According to r2SCAN, amorphous Ta70La30 oxide (remark: a learned potential made the glass) has a static dielectric constant of 20.7. According to r2SCAN, melt-quenched amorphous Ta0.55Hf0.45O2.27 (remark: a learned potential made the glass) has a static dielectric constant of 18.6. According to r2SCAN, melt-quenched amorphous silicon yttrium oxynitride (Si0.95Y0.05O1.05N0.617) (remark: a learned potential made the glass) has a static dielectric constant of 6.39. At the r2SCAN level, melt-quenched amorphous HfTiOx (Hf:Ti = 53:47) (remark: a learned potential made the glass) shows a static dielectric constant of 23.2.